Q: What does phonons alone in r2SCAN, at 300 K give for Ti3GeN [Cmcm] (spin-orbit: if heavy)?
A: The r2SCAN electron-phonon resistivity at 300 K, SOC-corrected where applicable is 30.74 μΩ-cm and the r2SCAN electron mean free path at 300 K, including any spin-orbit correction is 5.7 nm.

Q: What does SCAN give for Pb6ZrO8 [P21/c]?
A: The net magnetization is 0.00 μB per atom.